Simulation summary

GePTe3 (R-3, #148), biaxially strained by +3% in the (0001) plane / rVV10 / lowest optical-branch frequency at the BZ center (negative for an imaginary mode): 38.43 1/cm